Calculated properties

Q: What does DFT (LDA) give for monoclinic Cu2HgIn2Se5 (Cm, no. 8)?
A: The volume is 24.5 Å³/atom.

Q: What does DFT-PBEsol give for CaGaAlS4 (Cmcm) (remark: doubtful)?
A: The hole effective mass m_h* harmonically averaged over directions is 1.319 m₀.

Task: estimate the MACE-MPA-0 (machine-learned potential) result for trigonal MgZn5O6 (P-3m1, no. 164) (remark: without LO-TO splitting).
Answer: highest Γ-point phonon frequency 530 cm-1

Q: What does DFT-PBEsol give for rhombohedral BaSrInRh3O8 (R3m, no. 160)?
A: The average electron effective mass is 1.59 m₀.

Task: estimate the DFT-HSE06 result for orthorhombic K2PbSb2 (Ibam, no. 72).
Answer: lowest optical-branch frequency at the BZ center (negative for an imaginary mode) 30.14 cm-1

Task: estimate the rSCAN result for tetragonal In2AlNSb2 (I-4m2, no. 119).
Answer: volume 25.7 Å³/atom

Task: estimate the DFT-HSE06 result for orthorhombic HfSi2C3 (Imm2, no. 44).
Answer: volume 12.0 Å³/atom

Q: What does SevenNet-l3i5 (machine-learned potential) give for orthorhombic ScLiGaAl (Pmmm, no. 47) (remark: doubtful: it relaxed to a cell whose proportions differ from the given one's by over 8%)?
A: The formation enthalpy is -0.42 eV atom⁻¹.

Task: estimate the DFT-PBEsol result for LiKHgTe (F-43m) (remark: doubtful).
Answer: static ε_r 33.4

Task: estimate the DFT-r2SCAN result for monoclinic Ag2AcScSe4 (P2/m, no. 10).
Answer: formation enthalpy -1.29 eV atom⁻¹

Q: What does PET-MAD-S 1.6 (machine-learned potential) give for Ba2AgAs (Fm-3m)?
A: The polycrystalline longitudinal sound velocity is 3.135 km s⁻¹, the transverse elastic wave velocity in the polycrystal is 1.672 km s⁻¹ and the Debye temperature (elastic) is 173.7 K.

Q: What does DFT-HSE06 give for rhombohedral ScNaS2 (R-3m, no. 166) (on the lattice of ScCuS2)?
A: The theoretical smallest valence-to-conduction band gap at the same k-point is 3.402 eV.

Q: What does DFT-HSE06 give for orthorhombic In4PNSb2 (Amm2, no. 38)?
A: The formation enthalpy is 0.07 eV atom⁻¹.

Q: What does DFT-r2SCAN give for orthorhombic Sc4GaN5 (Immm, no. 71)?
A: The transverse elastic wave velocity in the polycrystal is 5.536 km s⁻¹ and the Debye temperature (elastic) is 817.4 K.

Task: estimate the DFT-PBEsol result for tetragonal K2Ca2BiAs (P4mm, no. 99).
Answer: crystallographic density D_x 3.399 g/cm3, mean distance to the closest neighbouring atom 3.151 Å, lattice parameter a 5.193 Å, unit-cell parameter c 8.014 Å and Bi-site bond length averaged over the 4 nearest neighbours 3.162 Å

Task: estimate the PET-OMAD-S (machine-learned potential) result for rhombohedral SrIrGe2 (R-3m, no. 166) (+2.25% biaxial strain in the (0001) plane, other dimensions held).
Answer: strain energy per atom 16.06 meV/atom and mean in-plane stress σ_∥ (positive = tensile) 5.265 GPa